Formula; Symmetry; System; experiment; Functional; Remark; Result
MgHg3Ge2Se8; C2; +1.6% biaxial strain in the (001) plane, other dimensions held; -; PBEsol+D3(BJ); -; me* 0.06 m₀
Pb2AlNbO6; P4/mmm; -; -; GGA-PBEsol; -; enthalpy of formation -2.22 eV atom⁻¹
Bi2Se2Te; -; sheet; -; r²SCAN; -; calculated band gap 1.54 eV
HfTa2; Fd-3m; -; -; PET-MAD-S 1.6 (machine-learned potential); -; softest optical mode frequency at q = 0 (negative if unstable) 95.83 1/cm
ordered Al0.5In0.5N; P-6m2; -; Al0.5In0.5N (alloy, wurtzite, P63mc): optical gap = 2.56 eV (film, sputtered on sapphire, degenerate n-type 10^20-10^21 cm-3, Burstein-Moss shifted); LDA; doubtful: the gap is so narrow that the bands may be crossed or inverted; calculated band gap 0.05 eV
SiGe; Cm; +0.8% biaxial strain in the (001) plane; -; Tersoff (force field); -; average volume per atom 21.5 Å³/atom
Sr2ScNbO6; P4/mmm; -; -; HSE03; -; calculated band gap 1.83 eV
TaMoS2Se2; P-6m2; -; -; LDA; -; density of states within about 0.2 eV of the Fermi energy 0.490 states/eV per atom
AuIn; P4/mmm; -; AuIn (phase not stated): formation enthalpy = -10.8 kcal/mol, or -0.234 eV/atom (298.15 K); GGA-PBE; doubtful: it includes the strain energy of another functional's geometry; enthalpy of formation -0.10 eV atom⁻¹
galena (lead monosulfide); Fm-3m; +2.4% uniaxial strain parallel to [001]; unstrained PbS (galena, Fm-3m): band gap = 0.4 eV; GW (G₀W₀@PBEsol); -; calculated band gap 0.80 eV
Mg3CuZn2O6; P3m1; -; -; GGA-PBEsol; -; "mass per unit volume 4.287 g/cc; ⟨dNN⟩ 1.962 Å; lattice parameter along the a axis 3.259 Å; unit-cell edge length c 15.29 Å; average Cu-site bond length (4 nearest neighbors) 1.961 Å"
ordered Ba0.5Ca0.5ZrO3; P4/mmm; -; -; GGA-PBE; -; average volume per atom 14.6 Å³/atom